Computed values

## ordered Sb2S0.5Te2.5 (Pm)
PET-OMat-S+D3(BJ) (machine-learned potential) results
softest optical mode frequency at q = 0 (negative if unstable): 40.81 cm⁻¹

## fcc Ir
LAK results
D(E) averaged from about 0.2 eV below to about 0.2 eV above E_F: 0.896 states/eV per atom
average v_F: 8.050 10⁵ m/s